## NiCu5 intermetallic [No. 123], (110) face, film 5.3 angstroms in thickness
DFT-PBE results
calculated electronic band gap: 0.00 eV

## Y2GaInN4 [R-3m]
revPBE results
calculated minimum direct band gap: 1.787 eV